Computed values

We ran ωB97X-D3(BJ) on the protonolysis reaction MoH3Cl(g) + H2(g) → MoH4(g) + HCl(g) and found that its new Mo–H bond length in the first product is 1.69 Å, its first-product Mayer bond order for the newly created Mo–H bond is 0.98, its Hirshfeld stockholder charge on the first product's molybdenum atom is 0.55 e, its length of the new hydrogen–chlorine bond in the second reaction product is 1.28 Å and its Mayer bond order of the new H-Cl bond in the second product is 0.99.